{"formula": "LiClF2", "sg": "C2/m", "xc": "PET-MAD-S 1.6+D3(BJ) (machine-learned potential)", "remark": "without LO-TO splitting", "top zone-centre optical mode [cm⁻¹]": 482}
{"formula": "tetragonal Ga3BP4", "sg": "P-4m2", "xc": "PBEsol", "remark": "without LO-TO splitting", "top zone-centre optical mode [cm⁻¹]": 635}
{"formula": "orthorhombic SbNbO4", "sg": "Cmc2_1", "xc": "HSE06", "remark": "without LO-TO splitting", "top zone-centre optical mode [cm⁻¹]": 912}
{"formula": "CsAuS2", "sg": "P4/mbm", "xc": "BEEF-vdW", "remark": "without LO-TO splitting", "top zone-centre optical mode [cm⁻¹]": 303}